Calculated properties

formula  symmetry  method  ΔHf [eV/atom]
tetragonal Sc₄Sn₂C  I4/mmm, #139  r2SCAN  -0.85
orthorhombic Y₂Ni₃  Cmce, #64  r2SCAN  -0.36
cubic MgFeCr₄O₈  F4̄3m, #216  r2SCAN+U  -2.39
orthorhombic Sc₂HfO₅  Cmcm, #63  r2SCAN  -3.82
monoclinic MnRuGe  C2/m, #12  r2SCAN  -0.26
rhombohedral ScTiN₂  R3̄m, #166  r2SCAN  -2.07
monoclinic AgCdInSe₃  Cm, #8  r2SCAN+rVV10  -0.56
trigonal Nd₃Ga₃Al₂SnO₁₄  P321, #150  r2SCAN  -2.88
rhombohedral Li₁₂Mg₆Ga  R3̄, #148  r2SCAN+rVV10  -0.05
Nd3FeO6  Cmc21  r2SCAN  -3.18
CsTlO2  R-3m  r2SCAN+rVV10  -1.14
rhombohedral V₃W₃Si₂  R32, #155  r2SCAN  -0.40